First-principles data

At the DD-PBE0 level, S substituting for F (site 2 of 3) in Y2FrF7 (Cmmm) (substituted fraction x = 1/21) shows a calculated occupied-unoccupied gap of 4.910 eV, a net magnetic moment of the simulation cell (spin only) of 1 μB and a largest atomic spin magnetic moment of 0.758 μB.
According to optPBE-vdW, Pb3SnSe4 (Cmmm) has a calculated occupied-unoccupied gap of 0.148 eV.
According to DFT-LDA, MgZnSnO4 (Cm) has a calculated occupied-unoccupied gap of 0.337 eV.
At the DFT (PBEsol) level, HgCd2Se2Te (Imm2) shows a calculated occupied-unoccupied gap of 0.000 eV.
According to DD-RSH-CAM, a neutral Sc vacancy (site 2 of 3) in YSc3In2N6 (C2) (36-atom cell) has a calculated occupied-unoccupied gap of 0.000 eV, a net magnetic moment of the simulation cell (spin only) of 3 μB and a largest atomic spin magnetic moment of 0.568 μB.
At the HSE06 hybrid DFT level, Sn substituting for Bi (8-fold site) in Bi2ZnCaBa (Cmc21) (substituted fraction x = 1/12) shows a calculated occupied-unoccupied gap of 0.000 eV.
According to HSE06 hybrid DFT, Ge substituting for As (site 2 of 5) in Al4Ga2As5Sb (Cm) (substituted fraction x = 1/15) has a calculated occupied-unoccupied gap of 0.000 eV.
At the HSE06 hybrid DFT level, neutral antisite Ga on the Al sublattice (site 5 of 6) in Al6GaN3P4 (R3m) (calculated in a cell of 42 atoms) shows a calculated occupied-unoccupied gap of 0.118 eV.
According to vdW-DF, a neutral S-site vacancy (next to 2 Sn and 1 Ti) in SnTi2HfS8 (P2/m) (calculated in a cell of 24 atoms) has a calculated occupied-unoccupied gap of 0.000 eV.
According to r2SCAN meta-GGA, a neutral Te-site vacancy (site 3 of 8) in Hg10SSeTe8 (P1) (calculated in a cell of 40 atoms) has a calculated occupied-unoccupied gap of 0.000 eV.
At the HSE06 hybrid DFT level, a neutral As-site vacancy (next to 4 Al) in Al3InP2As2 (P3m1) (calculated in a cell of 32 atoms) shows a calculated occupied-unoccupied gap of 0.000 eV.
According to DFT (PBEsol), a neutral F self-interstitial in FeTl2LiF6 (Fm-3m) (calculated in a cell of 30 atoms) has a calculated occupied-unoccupied gap of 0.226 eV.